DFT results

free-standing (011) slab of polar orthorhombic (Pca21) HfO2 with 8 cation layers, polar c axis, +1.5% in-plane biaxial strain, unpassivated
functional: r2SCAN+rVV10
remark: this method missed its lab check; it may have no barrier to the lower form; only metastable
Δd_1,2/d_bulk (cation layers counted from the positive-polarization face): -26.5 %
Δd_2,3/d_bulk (cation layers counted from the positive-polarization face): 16.7 %
Δd_3,4/d_bulk (cation layers counted from the positive-polarization face): -6.3 %
Δd_4,5/d_bulk (cation layers counted from the positive-polarization face): 15.9 %
Δd_5,6/d_bulk (cation layers counted from the positive-polarization face): -17.4 %
Δd_6,7/d_bulk (cation layers counted from the positive-polarization face): 17.4 %

free-standing (001) slab of polar orthorhombic (Pca21) Hf0.5Zr0.5O2 with 4 cation layers, P ∥ c, alt. Hf/Zr planes, F⁻ ads. on (+) face, O swapped for F on (−) face, 1 each per 26 Å²
functional: r2SCAN+rVV10
remark: not checked against measurements
Δd_1,2/d_bulk (cation layers counted from the positive-polarization face): -5.7 %
Δd_2,3/d_bulk (cation layers counted from the positive-polarization face): -0.1 %
Δd_3,4/d_bulk (cation layers counted from the positive-polarization face): -1.5 %

free-standing (110) film of 5 cation layers cut from zinc blende (F-43m) ZnO, indexed with a = 4.5 Å, b = 4.5 Å, c = 4.5 Å, no adsorbates
functional: r2SCAN+rVV10
remark: this method missed its lab check
Δd_1,2/d_bulk (cation layers counted from the surface, average of both surfaces): -16.5 %
Δd_2,3/d_bulk (cation layers counted from the surface, average of both surfaces): 2.6 %

free-standing (-111) slab of monoclinic (P21/c) ZrO2 with 3 cation layers, 4 H2O(ads) per side per cell, cell area 44 Å²
functional: r2SCAN+rVV10
remark: not checked against measurements; some molecules are loosely bound and turn easily; sensitive to the arrangement of H
interlayer relaxation between cation layers 1 and 2 relative to the bulk (numbered from the surface with the higher vacuum level): -0.1 %
interlayer relaxation between cation layers 2 and 3 relative to the bulk (numbered from the surface with the higher vacuum level): -0.2 %

a free-standing (01-12) film of 3 cation layers cut from α (corundum, R-3c) Al2O3, indexed on a 4.8 × 4.8 × 13.0 Å cell, bare
functional: r2SCAN+rVV10
remark: this method missed its lab check
interlayer relaxation between cation layers 1 and 2 relative to the bulk (numbered from the surface with the higher vacuum level): -5.7 %
interlayer relaxation between cation layers 2 and 3 relative to the bulk (numbered from the surface with the higher vacuum level): -9.3 %

freestanding (100)-oriented rutile TiO2 (P42/mnm) film 6 cation layers thick, 2×2 surface supercell (54 Å²), each surface carrying 3 substitutional NH on O sites
functional: r2SCAN+rVV10
remark: not checked against measurements; sensitive to the arrangement of H
interlayer relaxation between cation layers 1 and 2 relative to the bulk (numbered from the surface with the higher vacuum level): -4.2 %
interlayer relaxation between cation layers 2 and 3 relative to the bulk (numbered from the surface with the higher vacuum level): 1.2 %
interlayer relaxation between cation layers 3 and 4 relative to the bulk (numbered from the surface with the higher vacuum level): -0.3 %
interlayer relaxation between cation layers 4 and 5 relative to the bulk (numbered from the surface with the higher vacuum level): 1.3 %
interlayer relaxation between cation layers 5 and 6 relative to the bulk (numbered from the surface with the higher vacuum level): -4.2 %

free-standing wurtzite (P6_3mc) GaN(10-10) slab with 6 cation layers, 2×1 supercell, 2 HCl adsorbed on each surface per 33 Å² cell
functional: r2SCAN+rVV10
remark: not checked against measurements
Δd_1,2/d_bulk (cation layers counted from the surface, average of both surfaces): 0.3 %
Δd_2,3/d_bulk (cation layers counted from the surface, average of both surfaces): -0.1 %
Δd_3,4/d_bulk (cation layers counted from the surface, average of both surfaces): -0.1 %